ordered W₀.₅Mo₀.₅Ge₀.₅Si₁.₅ [Amm2], (0 1 0) face, 9.1 Å slab | PET-OMAD-S (machine-learned potential) | surface energy σ 2.04 J/m^2
MgHf₂O₅ [Cmcm], (0 0 1) face, 5.2 Å slab | HSE06@PBE | calculated energy gap 4.84 eV
CaF₂, thin film exposing the (010) face, ca. 8 Å thick, outermost fluorine exchanged for bromine | PBE0@PBE | calculated lowest direct bandgap 4.665 eV
EuCo2Si2 [I4/mmm] | PBE | mean atomic volume 15.4 Å3/atom
Pd₄Ni₂Si₃ [Amm2] | MACE-MPA-0 (machine-learned potential) | heat of formation -0.64 eV atom⁻¹
ordered Hf₀.₂₅Zr₀.₂₅Ti₀.₅O₂ [Amm2] | PBEsol (remark: doubtful: the cell and its end members may not have kept one structure) | energy of mixing ΔE_mix (reference states: HfZr₃O₈ and HfTi₃O₈, both in space group Amm2) 43.61 meV atom⁻¹
GaBi [P4/nmm], (1 0 0) face, 9.3 Å slab | BLYP | vacuum work function 3.82 eV
BiSbSe₂Te [C2/m], freestanding sheet, 2-layer-thick film | PBE+D3(BJ) | VBM depth below vacuum 5.27 eV